First-principles data

| formula | system | functional | remark | transition-state level, with the zero of energy at the separated reactants [eV] | reaction barrier from the adsorbed state [eV] | ΔE‡ shift of the TS level by the inhibitor (inhibited − uninhibited, best site on each) [eV] |
|---|---|---|---|---|---|---|
| amorphous SiO2 film surface with an areal OH density of 4.1/nm² | reaction O-H* + RuCp2 → O-Ru(C5H5)* + CpH (RuCp2 = bis(cyclopentadienyl)ruthenium) at a full inhibitor layer of butylphosphonic acid (bound by BuPO3H2 + OH* → PC4H10O3* + H2O; 3.4 per nm²), less one molecule per cell,, 1.45 nm² surface unit cell | rev-vdW-DF2//r2SCAN+rVV10 | not checked against measurements; an unconfirmed saddle; one patch of a glass that a learned potential made; the slab has a lower form | 1.50 | 2.37 | 0.86 |